Computed values

amorphous InGaZnO4, O atom (bonded to 1 In and 2 Ga; 3.23 Å from the defect) at an O vacancy holding one H (charge +1; as H on metal; the missing O was bonded to 2 In and 1 Zn; nearest metals In at 2.0 Å, In at 2.2 Å, Zn at 2.6 Å, Ga at 3.4 Å and Ga at 3.6 Å) by HSE06 on r2SCAN geometries (remark: such values missed their lab check; a learned potential made the glass; includes a lasting rearrangement of the glass) => electric quadrupole coupling constant C_Q of the O-17 nucleus 5.63 MHz